Calculated properties

tetragonal F8 In1 Na5 (I-4, tetragonal)
functional: HSE06
E<sub>form</sub>: -2.76 eV per atom

monoclinic zirconium germanate (ZrGeO<sub>4</sub>) (P2<sub>1</sub>/c, monoclinic)
functional: PBEsol
E<sub>form</sub>: -2.57 eV per atom

ScAsTe (P4/nmm)
functional: HSE06
E<sub>form</sub>: -1.11 eV per atom

tetragonal Al5 Ta1 Ti4 (P4/mmm, tetragonal)
functional: WC
remark: doubtful: it includes the strain energy of another functional's geometry
E<sub>form</sub>: -0.38 eV per atom

ScV2B6 (P6/mmm), P6/mmm order with 42% unlike pairs
functional: HSE06
remark: doubtful: it includes the strain energy of another functional's geometry
E<sub>form</sub>: -0.86 eV per atom

Nb8Fe (I4/mmm)
functional: MACE-MPA-0 (machine-learned potential)
E<sub>form</sub>: -0.01 eV per atom

trigonal Au3 Co1 Ta4 (P-3m1, trigonal)
functional: PBEsol
E<sub>form</sub>: 0.45 eV per atom

orthorhombic ordered Cd<sub>0.5</sub>Hg<sub>0.5</sub>Se<sub>0.5</sub>Te<sub>0.5</sub> (Pmm2, orthorhombic)
functional: r2SCAN
E<sub>form</sub>: -0.42 eV per atom

trigonal Al3 Ba2 O8 Sc1 (P3, trigonal)
functional: HSE06
E<sub>form</sub>: -3.19 eV per atom

orthorhombic ordered SnSe<sub>0.5</sub>Te<sub>0.5</sub> (Pmn2<sub>1</sub>, orthorhombic)
functional: r²SCAN+rVV10
E<sub>form</sub>: -0.36 eV per atom

hexagonal Ru1 Sn8 (P-62m, hexagonal)
functional: r2SCAN
E<sub>form</sub>: 0.09 eV per atom

SnGe9 (I-4m2)
functional: MACE-MPA-0 (machine-learned potential)
E<sub>form</sub>: 0.02 eV per atom

orthorhombic Re1 Se4 Zr1 (Cmmm, orthorhombic)
functional: r2SCAN
E<sub>form</sub>: -0.64 eV per atom

orthorhombic Ag5 La4 Zn1 (Amm2, orthorhombic)
functional: r²SCAN+SOC
E<sub>form</sub>: -0.29 eV per atom

triclinic C<sub>18</sub>H<sub>14</sub>O<sub>2</sub>Se<sub>2</sub> (P-1, triclinic)
functional: mBEEF
remark: doubtful: it includes the strain energy of another functional's geometry
E<sub>form</sub>: -0.06 eV per atom

MnGe2 (P4/mmm), spins ferromagnetic
functional: r2SCAN
remark: doubtful
E<sub>form</sub>: 0.06 eV per atom

NbW3Se6Te2 (P3m1)
functional: r²SCAN+D3(BJ)
E<sub>form</sub>: -0.55 eV per atom

monoclinic La5 Si4 (C2/m, monoclinic)
functional: PET-OMAD-S (machine-learned potential)
E<sub>form</sub>: -0.71 eV per atom

tetragonal Ag4 Si3 (I4mm, tetragonal)
functional: BEEF-vdW
E<sub>form</sub>: 0.34 eV per atom

Ba2MgZnN (P4/mmm)
functional: r2SCAN
E<sub>form</sub>: -0.31 eV per atom

tetragonal ordered CuIn<sub>0.5</sub>Ga<sub>0.5</sub>S<sub>2</sub> (I-42m, tetragonal)
functional: PET-MAD-S 1.6+D3(BJ) (machine-learned potential)
E<sub>form</sub>: -0.73 eV per atom

orthorhombic Ag1 Mo1 (Pmma, orthorhombic)
functional: PBEsol
E<sub>form</sub>: 0.47 eV per atom

cubic Ag1 Cu4 Ta1 (F-43m, cubic)
functional: HSE06
E<sub>form</sub>: 0.17 eV per atom

tetragonal K2 Na1 O4 Sb1 (I-4, tetragonal)
functional: LDA
remark: doubtful: it includes the strain energy of another functional's geometry
E<sub>form</sub>: -1.80 eV per atom

trigonal Fe5 Ge1 (P-3m1, trigonal), spins ferromagnetic
functional: mBEEF
remark: doubtful
E<sub>form</sub>: -0.14 eV per atom

monoclinic ordered WAl<sub>0.5</sub>In<sub>0.5</sub>S<sub>4</sub> (C2/m, monoclinic), C2/m order with 100% unlike pairs
functional: HSE06
E<sub>form</sub>: -0.55 eV per atom

tetragonal Nb1 Re4 W2 (I4mm, tetragonal)
functional: MS-PBEl
remark: doubtful: it includes the strain energy of another functional's geometry
E<sub>form</sub>: 0.10 eV per atom

monoclinic Cu2 S2 Se1 Si1 (Cc, monoclinic)
functional: PET-OMAD-S (machine-learned potential)
E<sub>form</sub>: -0.41 eV per atom

tetragonal ordered ZnS<sub>0.5</sub>Te<sub>0.5</sub> (I-42d, tetragonal)
functional: PBEsol
E<sub>form</sub>: -0.58 eV per atom

NbRu2Ag (P4/mmm)
functional: LAK
remark: doubtful: it includes the strain energy of another functional's geometry
E<sub>form</sub>: 0.21 eV per atom

orthorhombic As4 Bi5 Te1 (Immm, orthorhombic)
functional: LDA
remark: doubtful: it includes the strain energy of another functional's geometry
E<sub>form</sub>: 0.01 eV per atom

SrNi2Ga5 (Immm)
functional: PBEsol
E<sub>form</sub>: -0.47 eV per atom